## trigonal InAlPSb [#156]
AM05 results
Θ_D (elastic): 271.7 K

## CaSn2Se3 [P-3m1]
DFT (PBEsol) results
Θ_D (elastic): 264.4 K

## rhombohedral MgZnSeTe [#160]
AM05 results
Θ_D (elastic): 212.8 K

## monoclinic Y2Al3Si2 [#12]
HSE06 hybrid DFT results
Θ_D (elastic): 531.7 K